a-InZnO (In:Zn = 2:1), O atom (neighbours Zn at 1.89 Å (which has 4 O), In at 2.11 Å (6 O), In at 2.18 Å (6 O), In at 2.27 Å (6 O)), pristine, quenched model 7, 1 eV broadening, energies calibrated against the measured ZnO peak by LAK with a full core hole on r2SCAN geometries (remark: such values missed their lab check; a learned potential made the glass) -> O K-edge absorption onset at a cross section of 0.25 Mb 531.95 eV, center of mass of the O K-edge XAS spectrum between 528 and 548 eV 538.55 eV, 1st peak energy in O K-XANES (of 3 peaks) 533.6 eV, O K-edge photoabsorption peak location (no. 2 of 3) 538.4 eV, E<sub>peak</sub> (O K-edge absorption, peak 3 of 3) 543.1 eV
amorphous In-Ga-Zn oxide (In:Ga:Zn = 1:4:1), O atom (bonded to 1 In, 1 Ga and 1 Zn at 1.82 to 2.11 Å), defect-free, quenched sample 5 by LAK on r2SCAN geometries (remark: such values missed their lab check; a learned potential made the glass) -> NQCC C_Q for ¹⁷O 4.97 MHz
zircon-type HfSiO<sub>4</sub>, Y–Si defect pair (YHf–SiHf), charge 0, spin 1/2, about Cs symmetry, nucleus: O with 1 Si at 1.70 Å and 1 Y at 2.50 Å, with the most spin by r2SCAN on HSE06 geometries (remark: a lower, rearranged state exists; in a test radical the isotropic part was over 25% off the all-electron value) -> ¹⁷O isotropic hyperfine coupling constant -87.2 MHz, electron–nuclear dipolar coupling constant T for ¹⁷O (A∥ = A<sub>iso</sub> + 2T) -114 MHz
gaseous SiHFClBr, name: bromochlorofluorosilane by binary-encounter-Bethe (BEB) theory on Hartree-Fock orbitals with an ωB97M-V threshold (remark: this method missed its lab check) -> peak electron-impact total ionization cross section (TICS) 10.2 Å²
hexagonal Ti [P6<sub>3</sub>/mmc], Li interstitial defect (Li<sub>i</sub>) by r²SCAN -> atomic magnetic moment of lithium 0 μ_B, relaxation volume 12.9 Å3, minimum Li-Ti distance 2.16 Å
beta-Si<sub>3</sub>N<sub>4</sub> [P6<sub>3</sub>/m], Hf–Ge defect pair (HfSi–GeSi), charge -1, spin 1/2, about C1 symmetry, nucleus: Hf with 5 N at 2.00 to 2.66 Å, part of the defect and with the most spin by HSE06 (remark: hardly checked against measurements for such a metal; this charge is never the stable one; the orbital term is left out, and may be large; the isotropic part lacks core polarization) -> ¹⁷⁷Hf principal hyperfine coupling constant (smallest in magnitude) 19.3 MHz, hafnium-177 hyperfine interaction tensor eigenvalue with the middle absolute value 20.9 MHz, principal component of A(¹⁷⁷Hf) with the largest absolute value 68.1 MHz
amorphous SiO<sub>2</sub> bearing 2.1 trimethylsiloxy (OSiMe3) groups and 2.1 OH groups per nm², one impact of a neutral 25 eV Ar atom, incident along the surface normal, aim point 0.1 Å from the topmost Si, trajectory 1.55 Å from one H (1.8 Å above the top) and 1.67 Å from another H (1.9 Å above the top), T = 0 K by r2SCAN molecular dynamics (remark: not checked against measurements; a longer run might end differently; one trajectory, not a mean; a learned potential made the glass) -> number of the slab's original bonds that stay broken between surviving atoms after relaxing 0.00, number of bonds newly made in the slab between the atoms left, after relaxation 0.00
gaseous Mn(NH2)(CO)3, name: amidotricarbonylmanganese by PBE0-D3(BJ)//ωB97X-D3(BJ) (remark: not checked against measurements; a ground state's spin is unsure) -> adiabatic ionization energy 7.13 eV